ScAgV2O7 (space group C2) by DFT-HSE06 -> calculated band gap 3.49 eV
C$_{14}$H$_{12}$N$_{2}$Se$_{4}$ (space group P$\bar{1}$), under 2 GPa pressure by HSE06+D3 -> lattice parameter a 4.318 Å, length of lattice vector b 8.889 Å, c-axis length 9.301 Å, density 2.515 g/cm3, mean nearest-neighbor separation 1.212 Å, mean distance between the Se site and its first-shell neighbors 1.827 Å